Simulation summary

With PET-OMAD-S+D3(BJ) (machine-learned potential), we obtain for a (11-20)-oriented surface of ZnHgTe2 (R3m, rhombohedral) (film 4.5 angstroms in thickness) a surface energy of 0.4 J/m².

With r2SCAN+D3(BJ), we obtain for Cl substituting for S (next to 3 Mo) in TiMoS4 (P-6m2) (1 in 16) a density of states within about 0.4 eV of the Fermi level of 0.232 states/eV per atom.

With PBEsol, we obtain for Si6CN7 (Pm) (middle pair) a shortest distance between the two C atoms of 4.020 Å.

Calculations on Hg4Cd4Se4Te3S (Imm2, orthorhombic) with PBE yield a formation energy of -0.3 eV per atom.

With PBEsol, we obtain for a (11-20)-oriented surface of aluminium monoxycarbide (P-6m2, hexagonal) (film 6.9 angstroms in thickness) an electron affinity of 3.1 eV.

Calculations on a sheet of diboron trioxide (R-3c, rhombohedral) (1 layer thick) with r2SCAN+rVV10 yield a calculated smallest direct gap of 6.890 eV.

Calculations on I-site Te in Th2SbO2I (P4mm, tetragonal) (1/4 substitution) with AM05 (remark: doubtful: it includes the strain energy of another functional's geometry) yield a substitution energy of -0.1 eV.

Experimentally, RuO2 (P42/mnm) has a work function of 5.1 eV. With PBE, we obtain for the (100) surface of RuO2 (P42/mnm) (11.2 Å film) a work function of 5.7 eV.

With r²SCAN, we obtain for a neutral N-on-Si antisite defect (site 4 of 4) in SnGeSi4N8 (Pm, monoclinic) (periodic cell with 28 atoms) a net spin moment of the cell of 1 μB and a largest spin moment on one atom of 0.396 μB.

With PBE, we obtain for a (001)-oriented surface of tetragonal tungsten silicide (I4/mmm, tetragonal) (film 7.9 angstroms in thickness) a surface energy of 2.4 J/m².

Calculations on a neutral interstitial H atom in MoSTe (Cm, monoclinic) (relative to the pure elements, supercell of 27 atoms) with rVV10 yield a formation energy of 1.2 eV.

With PBE, we obtain for Heusler TiRu2Al (Fm-3m) (remark: doubtful) a density of states within about 0.4 eV of the Fermi level of 0.727 states/eV per atom.